formula  space group  functional  unit cell dimension a [angstrom]  cell parameter along the b axis [angstrom]  unit-cell edge length c [angstrom]
Ge5Si7  Pmm2, #25  DFT-r2SCAN  3.909  3.914  16.57